crystal & space group & case & theory & calculated band-gap energy [eV] \\
\hline
RuNi(11-20) & R-3m, rhombohedral & 6.5 Å film & DFT (r2SCAN) & 0.00 \\